DFT results

r²SCAN linear response, mean field run on Na2NiF5 (Immm), transition: Néel finished: mean-field Néel temperature by linear response = 430 K